At the r2SCAN level, tungsten incorporated on the indium sublattice (W(In)) in indium gallium zinc oxide [#10] (with its cations ordered, in its lowest form at each charge) (remark: a doubtful state; not checked against measurements) shows a relaxation volume (charge +3, Fermi level at the valence band top) of 9.9 Å³, a relaxation volume (charge +3, Fermi level at the conduction band bottom) of 19.4 Å³, a slope of the formation energy with tensile biaxial strain in the (001) plane (charge +3, Fermi level at the valence band top) of 235 meV/% and a slope of the formation energy with tensile strain under uniaxial stress along [100] (charge +3, Fermi level at the valence band top) of 4 meV/%.

At the r²SCAN ΔSCF on r²SCAN+rVV10 geometries level, an S atom (in Cl3HMoS; bonded to H and Mo) of the adsorbed product of the step O-MoCl4* + H2S → O-MoCl3(SH)* + HCl (earlier: MoCl5 binds at O-H and loses Cl as HCl) on (101)-oriented α-cristobalite SiO2 with a single-silanol surface concentration of 4.9 × 10¹⁴ cm⁻² (coverage 0.61 per nm²) (remark: not checked against measurements; the product may have lower forms) shows a core-level S 2p3/2 binding-energy shift (relative to S bonded to 2 H in gaseous H2S) of -1.19 eV, an initial-state part of the S 2p3/2 shift (relative to S bonded to 2 H in gaseous H2S) of 1.11 eV and a final-state (screening) part of the S 2p3/2 shift (relative to S bonded to 2 H in gaseous H2S) of -2.30 eV.

According to optB88-vdW//r²SCAN+rVV10, (benzene)(1,3-cyclohexadiene)ruthenium adsorbed on a full inhibitor layer of bis(dimethylamino)dimethylsilane (bound by SiMe2(NMe2)2 → SiC6H17N2* + ½ H2; 1.9 per nm²), less one molecule per cell, on Ru(0001) (clean surface) (1.57 nm² cell) (remark: not checked against measurements) has a molecular adsorption energy (negative if bound) of -1.68 eV.

At the r2SCAN level, the recoil ejection of SiF from the surface of H/Si(100)-(2×1) (1 H per dimer atom, then H → F at 3.4 nm⁻²) (kick along the outward normal to the group SiF as a whole, which has 3 Si-Si bonds to the surface and whose Si lies 1.51 Å below the highest atom, 1.18 nm² cell at 0 K) (remark: Bader's method divides the host's own bonds unreliably) shows a Bader charge of the kicked Si (before the kick) of 0.78 e and a mean Bader charge of the Si bonded to it (before the kick) of 0.20 e.

According to r2SCAN, an oxygen vacancy (V(O)) in monoclinic hafnium(IV) oxide [#14] (on the O site with 4 Hf neighbours at a mean 2.20 Å, net spin 1 μB at charge +1 and 0 μB at charge 0, in a metastable form at charge +1) (remark: this method missed its lab check) has a transition level above valence band (+1/0) of 2.94 eV and a transition level below conduction band (+1/0) of 1.64 eV.